Simulation summary

Task: estimate the MACE-MPA-0 (machine-learned potential) result for Cu5MgS3Te3 (space group P3m1, trigonal).
Answer: volume 22 Å³/atom

Q: What does r²SCAN give for RuMoNb6 (space group I4/mmm, tetragonal)?
A: The volume is 17 Å³/atom.

Q: What does TPSS give for AlB4N5 (space group I-4, tetragonal) (-3% uniaxial strain along [001])?
A: The volume is 7 Å³/atom.

Task: estimate the DFT-LDA result for NbHfGe2 (space group P-6m2, hexagonal) (at 5 GPa).
Answer: volume 18 Å³/atom